Computed values

Compound; Case; Functional; Shortest Mn-Mn distance within the cluster [Å]; Shortest distance to a surface O atom [Å]; Net Bader charge on the cluster [e]; Net Hirshfeld spin moment on the cluster [μB]; Adhesion energy against the free cluster frozen in this shape (positive if bound) [eV]
supported Mn_2 cluster on bare MgO(100); most favorable lying-down configuration; r²SCAN+rVV10; 2.63; 2.08; -0.03; 9.6; 2.03